Simulation summary

Task: estimate the PBEsol on HSE06 geometries result for S on O's site next to S on O's site in wurtzite ZnO [P63mc] (charge +1, spin 1/2, about Cs symmetry, nucleus: Zn with 2 O at 1.89 Å and 2 S at 2.27 Å, 2.27 Å from the atom with the most spin) (remark: this charge is never the stable one; the sign means little, as η is near 1).
Answer: quadrupole coupling constant of ⁶⁷Zn -30.4 MHz